Calculated properties

Within GGA-PBEsol, RbKZnO2 (I4mm) is found to have an average volume per atom of 21.3 Å^3/atom.